{"compound": "rutile TiO2", "system": "cobalt interstitial (Co_i)", "method": "r2SCAN with HSE06 band edges", "remark": "a lower state may be missing; such peaks were too low in GaN", "PL peak position for radiative hole capture by the +2 charge state [eV]": 1.28}
{"compound": "threefold-coordinated N with a dangling bond (bonded to three Ga) near the Al2O3/GaN(0001) interface", "system": "1.1 Å into the GaN from interface 2, the N face, (000-1), of GaN against Al2O3, total charge +1, reaction: among the atoms of N-H + H on an anion, a step that breaks N-H and O-H and forms N-H, Al-O and O-H", "method": "DFT-HSE06", "remark": "one path at one site in one model; the reactants have a lower arrangement; not checked against measurements", "energy of reaction (final minus initial state) [eV]": -0.93}
{"compound": "cleavage of the HCHO–F bond in gas-phase CH2FO", "system": "parent molecule: fluoromethoxy radical", "method": "CCSD(T)//ωB97X-D3(BJ)", "remark": "not checked against measurements", "D_0 [eV]": 1.74}
{"compound": "gaseous Fe(CO)⁺", "system": "quartet, cation of: carbonyliron", "method": "ωB97X-D3(BJ)", "Fe–C distance [Å]": 1.935}
{"compound": "a-SiBCN (8 at.% H, Si28B24N54C8H10 supercell)", "system": "one triplet O2 molecule, at one cell's lowest site, centred 3 Å from the nearest atom of the undisturbed glass, closest contact O to H 2.94 Å", "method": "r2SCAN on r2SCAN+rVV10 geometries", "remark": "not checked against measurements; the glass is a bond-switching model; bonds of the glass change; the search can miss sites where the gas takes an electron or reacts; counted from a lower form of the glass", "gas insertion energy E_ins (w.r.t. the free gas, negative for binding) [eV]": -0.09}
{"compound": "titanium carbide TiC", "space_group": "Fm-3m", "system": "Pt impurity, rich limits set by the pure elements or spontaneous vacancies, ignoring other compounds", "method": "optB86b-vdW on r2SCAN geometries", "remark": "the same calculation in r2SCAN missed its lab check", "equilibrium Ea for C-vacancy-assisted diffusion from the ground-state site, Ti-rich [eV]": 2.87, "activation energy for C-vacancy-mediated diffusion at equilibrium under C-rich conditions, referenced to the most stable site [eV]": 5.45}
{"compound": "parallel bilayer of H-MoTe2 midway between AbA BcB and AbA CaC stacking", "system": "sites lettered from the bottom, anions in capitals, doped by two symmetric gates, carriers at 300 K, atoms held fixed", "method": "DFT (LDA)", "remark": "not checked against measurements", "electronic free energy relative to AbA BcB stacking at a hole density of 3×10¹³ cm⁻² [meV per unit cell]": 28.67, "electronic free energy relative to AbA BcB stacking at a hole density of 1×10¹³ cm⁻² [meV per unit cell]": 27.29, "electronic free energy relative to AbA BcB stacking at a hole density of 0.3×10¹³ cm⁻² [meV per unit cell]": 26.68, "electronic free energy relative to AbA BcB stacking with no carriers [meV per unit cell]": 26.40, "F_elec w.r.t. AbA BcB stacking at a 2D electron density of 0.3×10¹³ cm⁻² [meV per unit cell]": 26.40, "F_elec w.r.t. AbA BcB stacking at a 2D electron density of 1×10¹³ cm⁻² [meV per unit cell]": 26.39}
{"compound": "gaseous CF3CHO", "system": "name: trifluoroacetaldehyde", "method": "ωB97M-V//ωB97X-D3(BJ)", "O 2p weight in the hole orbital created by vertical ionization [%]": 67, "H 1s weight in the hole orbital created by vertical ionization [%]": 11, "C 2p weight in the hole orbital created by vertical ionization [%]": 9, "F 2p weight in the hole orbital created by vertical ionization [%]": 8, "rms radius of the orbital vacated by ionization without geometry relaxation [Å]": 1.4}
{"compound": "β-Si3N4(0001) with 6.0 NH2 and 6.0 NH per nm²", "system": "band of the symmetric N-C stretch of CH3 bonded to N (mixed with the rock of CH3 bonded to N; one mode per cell) at the reacting site after the step N-H* + SiMe2(NMe2)2 → N-SiMe2(NMe2)* + HNMe2, 1.5 nm² cell", "method": "DFT-PBEsol", "remark": "not checked against measurements; the product may have lower forms; rough, from few k-points", "total in-plane IR intensity per cell (both components added) [km/mol]": 110}
{"compound": "intermediate of the gas-phase reaction Al(CH3CH(CH3)O)(CH3)2 + Si(OH)3(Si(OH)3) → Al(Si(OH)3)(CH3)2 + Si(OH)3(OCH(CH3)2)", "system": "singlet, whose only reacting bonds are the old Al-O and the new Si-O; second reactant: a molecular model of an oxygen vacancy, which is an Si-Si bond; surface modeled: silica", "method": "ωB97X-D3(BJ)", "entropy with respect to the infinitely separated reactants (298 K, 1 bar) [J/(mol K)]": -232.1, "additional inter-reactant Al–O bond distance [Å]": 1.82, "Al-O MBO (additional reactant–reactant bond)": 0.77, "q_Hirshfeld (first reactant fragment) [e]": 0.12}
{"compound": "Si(110), with one H on each top Si atom versus amorphous SiO2 with 4.1 OH per nm²", "system": "initial uptake of GeH4 with no inhibitor, precursor at 10 Pa", "method": "transition-state theory on ωB97M-V//r2SCAN+rVV10 (no better than guessing on published processes)", "remark": "r2SCAN+rVV10 missed its lab check on sticking probabilities; first steps on ideal surfaces, not a film's selectivity; one patch of a glass that a learned potential made; the reference surface relaxed to a lower form; the slab has a lower form; this approach missed its lab check on selectivity; uptake on H-terminated Si(110) may be too high", "log10 of the uptake rate on H-terminated Si(110) over that on SiO2 (400 °C)": -7.6, "log10 of the uptake rate on H-terminated Si(110) over that on SiO2 (500 °C)": -6.5, "log10 of the uptake rate on H-terminated Si(110) over that on SiO2 (600 °C)": -5.6}
{"compound": "Ru", "space_group": "P6_3/mmc", "system": "atomic nitrogen adsorbed on the (0001) surface, unreconstructed, with the A step (close-packed, with a square microfacet), on the vicinal (01-19) surface with terraces 10.5 Å wide on average, between A and B steps in turn, one N per 8.1 Å of step", "method": "r2SCAN+rVV10 on rescaled PBEsol geometries", "remark": "not checked against measurements", "E_terrace − E_step (total energies at the most stable site of each kind, positive if the step is preferred) [eV]": 0.06, "change in step formation energy per unit length when N moves from a terrace site to a step site [meV/Å]": -7, "log₁₀ of the step/terrace Boltzmann population ratio per site at 25 °C (lowest-energy site of each, dilute limit)": 1.0, "log₁₀ of the step/terrace Boltzmann population ratio per site at 200 °C (lowest-energy site of each, dilute limit)": 0.6, "log₁₀ of the step/terrace Boltzmann population ratio per site at 400 °C (lowest-energy site of each, dilute limit)": 0.4}
{"compound": "Cl-terminated Si(100)-(2×1), one Cl per surface dimer atom", "system": "reaction BCl3 → BCl2* + Cl* (opening one of the surface's Si-Si bonds), 1.18 nm² cell", "method": "r2SCAN+rVV10", "dTS(B–Si) of the bond formed in the reaction [Å]": 2.18, "dTS(Cl–Si) of the bond formed in the reaction [Å]": 2.79, "B–Cl separation at the saddle point for the bond that breaks [Å]": 1.84, "Si-Si distance at the transition state, for a bond that the reaction breaks [Å]": 2.96, "lower limit of the transition-state imaginary frequency [cm⁻¹]": 115, "ZPE contribution to the energy of the transition state measured from the separated reactants [eV]": -0.01}
{"compound": "amorphous ternary oxide containing indium and gallium in a mole ratio of 1 to 1", "system": "O atom (neighbours Ga at 1.83 Å (which has 4 O), Ga at 1.87 Å (4 O), In at 2.09 Å (5 O)), defect-free, quenched sample 3, 1 eV broadening, energy scale calibrated to ZnO's measured peak", "method": "LAK with a full core hole on r2SCAN geometries", "remark": "such values missed their lab check; a learned potential made the glass", "oxygen K-edge XAS onset (0.25 Mb cross-section threshold) [eV]": 532.74, "O K-edge XAS centroid (528–548 eV) [eV]": 538.58, "E_peak (O K-edge XAS, peak 1 of 3) [eV]": 535.1, "O K-edge absorption peak energy (2nd of 3 peaks) [eV]": 537.1, "energy position of peak 3 of 3 in the O K-edge absorption spectrum [eV]": 546.8}
{"compound": "the reaction CH3CH2CH3* → CH3CH2CH2* + H* on Si-terminated NbSi2(10-12)", "method": "harmonic transition-state theory on r2SCAN+rVV10//rev-vdW-DF2", "remark": "the same calculation in rev-vdW-DF2 missed its lab check on barriers", "log₁₀ of the forward rate constant kf (s⁻¹) at 200 °C": -0.3, "log₁₀ of the forward rate constant kf (s⁻¹) at 300 °C": 1.8, "log₁₀ of the forward rate constant kf (s⁻¹) at 400 °C": 3.2, "log10 kb (s⁻¹ per site, unit coverages) at 300 °C": -2.4, "base-10 logarithm of the reactive sticking coefficient at 300 °C": -10.8}
{"compound": "self-trapped holes (a peroxide at charge +2) in amorphous In-Ga-Zn oxide (In:Ga:Zn = 3:1:1)", "system": "on atoms within a few Å of an O site at the top of the valence band, originally bonded to Zn at 1.88 Å, Zn at 1.97 Å, In at 2.09 Å", "method": "DFT-r2SCAN", "remark": "a learned potential made the glass; not checked against measurements, and a related check on crystals missed; a single hole may be bound too weakly; one site in one model; the holes would rather be in the valence band", "(2+/1+) double donor level below the conduction band [eV]": 1.48, "(1+/0) donor level below the conduction band [eV]": 1.35, "(2+/1+) double donor level above the valence band [eV]": -0.25, "(1+/0) donor level above the valence band [eV]": -0.13}